DFT results

[DFT-r2SCAN] CuAu5Bi4 (I4): resistivity–mean free path product along the worst axis = 16.2 ×10⁻¹⁶ Ω m²
[DFT-r2SCAN] Y6PtAu5 (Immm): resistivity–mean free path product along the worst axis = 14.9 ×10⁻¹⁶ Ω m²
[DFT-r2SCAN] YCo5P2 (Immm): resistivity–mean free path product along the worst axis = 22.1 ×10⁻¹⁶ Ω m²
[DFT-r2SCAN] RuPd4Pt5 (P4/mmm): resistivity–mean free path product along the worst axis = 14.4 ×10⁻¹⁶ Ω m²
[r2SCAN+rVV10] LaYBi (I4/mmm): resistivity–mean free path product along the worst axis = 49.3 ×10⁻¹⁶ Ω m², current spin polarisation P = 8 %
[DFT-r2SCAN] NiRh4Cu (P4/mmm): resistivity–mean free path product along the worst axis = 7.02 ×10⁻¹⁶ Ω m², current spin polarisation P = -7 %
[DFT-r2SCAN] Ca2InGa3Al4 (P-4m2): resistivity–mean free path product along the worst axis = 85.0 ×10⁻¹⁶ Ω m²
[DFT-r2SCAN] Pd6PtSn12 (R-3): resistivity–mean free path product along the worst axis = 20.1 ×10⁻¹⁶ Ω m²
[DFT-r2SCAN] Y2RhSnSi (C2/m): resistivity–mean free path product along the worst axis = 47.1 ×10⁻¹⁶ Ω m²
[DFT-r2SCAN] Ti2NbPd8 (C2/m): resistivity–mean free path product along the worst axis = 33.5 ×10⁻¹⁶ Ω m²
[DFT-r2SCAN] Zr5RuRh4 (P4/mmm): resistivity–mean free path product along the worst axis = 9.33 ×10⁻¹⁶ Ω m²
[DFT-r2SCAN] L1₀-ordered AgAu: resistivity–mean free path product along the worst axis = 10.3 ×10⁻¹⁶ Ω m²
[DFT-r2SCAN] PrZn5 (P6/mmm): resistivity–mean free path product along the worst axis = 19.2 ×10⁻¹⁶ Ω m²
[r2SCAN+U] BaCr3(BO3)4 (R32): resistivity–mean free path product along the worst axis = 101 ×10⁻¹⁶ Ω m², current spin polarisation P = 100 %
[DFT-r2SCAN] Dy3Os (Pnma): resistivity–mean free path product along the worst axis = 33.7 ×10⁻¹⁶ Ω m²
[DFT-r2SCAN] Ti2PtCu (P21/m): resistivity–mean free path product along the worst axis = 27.8 ×10⁻¹⁶ Ω m²